First-principles data

S₂SiTe₃Y₆ (space group C2/m, #12), neutral vacancy on the Y sublattice (V_Y) (site 2 of 2), 36 atoms per supercell
functional: PBEsol
density of states within about 0.4 eV of the Fermi level: 0.355 states/eV per atom